Calculated properties

r2SCAN+SOC run on hexagonal Pt3Pd in P6_3/mmc, hexagonal, (0001) facet, thickness t = 4.6 Å finished: work function Φ = 5.50 eV
PET-MAD-S 1.6 (machine-learned potential) run on MgPb2SnSe4 in C2/m (remark: without LO-TO splitting) finished: top zone-centre optical mode = 198 cm⁻¹
r2SCAN+D4 run on CdSb2 in P-3m1 (remark: doubtful) finished: ⟨vF⟩ = 8.133 10⁵ m/s
optPBE-vdW run on orthorhombic ordered TiGe0.5Si1.5 in Pmm2, orthorhombic, (110) facet, thickness t = 4.5 Å (remark: doubtful: it includes the strain energy of another functional's geometry) finished: surface energy = 1.25 J/m²
HISS run on rhombohedral Pt2NiAl4 in R-3m, rhombohedral, (10-10) facet, thickness t = 6.0 Å finished: work function Φ = 4.23 eV
WC run on CaF2-type cobalt disilicide, rhodium substituting for silicon, 1 of 16 replaced finished: density of electronic states g(E) within roughly 0.4 eV on either side of the Fermi level = 0.359 states/eV per atom
PBEsol run on rhombohedral Hf2CN in R3m, rhombohedral, neutral nitrogen-on-carbon antisite defect, 28-atom host supercell, chemical potentials taken from the elemental phases finished: formation energy E_f = -2.54 eV
MS1 run on rhombohedral Sc2AsS in R-3m, rhombohedral, (11-20) facet, thickness t = 9.3 Å finished: work function Φ = 3.23 eV
PBEsol run on Hf2CoNi6 in C2/m finished: density of electronic states g(E) within roughly 0.2 eV on either side of the Fermi level = 1.027 states/eV per atom, spin polarisation of the electronic states near the Fermi level = -9.86 %, VRH shear modulus G = 90.11 GPa, Young's modulus E in the Hill approximation = 236.7 GPa, largest local magnetic moment (spin contribution) = 0.284 Bohr magnetons, Poisson's ratio (Voigt–Reuss–Hill average) = 0.314
r2SCAN+rVV10 run on YCuF6 in R-3, Ag substituting for Cu, 1 in 4 finished: calculated largest gap near EF = 5.284 eV, calculated HOMO-LUMO gap = 1.393 eV
PBEsol run on hexagonal Fe2Ge in P-62m, hexagonal, (10-10) facet, thickness t = 11.4 Å finished: surface energy = 2.12 J/m²
PBEsol run on tetragonal Ti2Ag3AuGa2 in P4mm, tetragonal finished: density of electronic states g(E) within roughly 0.4 eV on either side of the Fermi level = 0.676 states/eV per atom, spin polarisation of the electronic states near the Fermi level = -0.85 %, largest local magnetic moment (spin contribution) = 0.702 Bohr magnetons, mixing enthalpy with respect to P4/mmm TiAu2Ga and P4/mmm TiAg2Ga = -7.489 meV per atom
HISS run on orthorhombic ScMo2Al2In2 in Imm2, orthorhombic finished: vL (polycrystal) = 6.038 km s⁻¹, polycrystalline shear wave velocity = 3.442 km s⁻¹, elastic Debye temperature θD = 434.6 K
HSE06 run on tetragonal InPO4 (indium(III) phosphate) in I-4, tetragonal, (100) facet, thickness t = 5.2 Å (remark: doubtful: it includes the strain energy of another functional's geometry) finished: surface energy = 0.35 J/m²
HSE06 run on monoclinic Si11C3 in Cm, monoclinic, neutral hydrogen interstitial, 42-atom simulation cell finished: density of electronic states g(E) within roughly 0.4 eV on either side of the Fermi level = 0.085 states/eV per atom
PBEsol run on monoclinic SrPtPd2As in C2/m, monoclinic, yttrium substituting for strontium, 1 of 6 replaced finished: substitution energy = -0.71 eV
r2SCAN run on triclinic ordered MgSi0.5Ge0.5O3 in P1, triclinic, neutral vacant magnesium site (4-fold site), 30-atom simulation cell finished: mean radial shift ⟨Δr⟩ of the defect's first neighbours (negative if inward) = -0.199 angstrom, maximum displacement of a host atom from its unrelaxed position = 0.710 angstrom
MACE-MPA-0 (machine-learned potential) run on orthorhombic ordered Hf0.25Ti0.75O2 in Immm, orthorhombic, neutral hafnium-on-titanium antisite defect (site 1 of 2), 36-atom host supercell, chemical potentials taken from the elemental phases finished: formation energy E_f = -1.34 eV
PBEsol run on ScHfCo2 in P4/mmm finished: stiffness matrix element C12 = 91.77 GPa, stiffness matrix element C13 = 84.37 GPa, stiffness matrix element C33 = 238.7 GPa, stiffness matrix element C44 = 61.43 GPa, largest local magnetic moment (spin contribution) = 0.722 Bohr magnetons, Poisson's ratio (Voigt–Reuss–Hill average) = 0.289
PBEsol run on hexagonal Ti2SnN in P6_3/mmc, hexagonal, neutral vacant nitrogen site, 32-atom simulation cell finished: density of electronic states g(E) within roughly 0.4 eV on either side of the Fermi level = 0.681 states/eV per atom
PBEsol run on rhombohedral AlMg2SbO6 in R3, rhombohedral finished: hole eff. mass (directional harmonic avg.) = 2.029 mₑ, VRH shear modulus G = 107.6 GPa, Young's modulus E in the Hill approximation = 270.6 GPa, stiffness matrix element C11 = 341.7 GPa, stiffness matrix element C12 = 124.2 GPa, stiffness matrix element C13 = 107.3 GPa
r2SCAN run on SrY2S3 in P-3m1, (11-20) surface, 4.0 Å film finished: surface energy = 1.01 J/m²
vdW-DF run on orthorhombic CoGa2 in Cmcm, orthorhombic, (010) facet, thickness t = 12.6 Å (remark: doubtful: it includes the strain energy of another functional's geometry) finished: surface energy = 1.06 J/m²
r2SCAN run on orthorhombic Y3Au2Zn3 in Cmcm, orthorhombic, (110) facet, thickness t = 8.1 Å finished: surface energy = 1.33 J/m²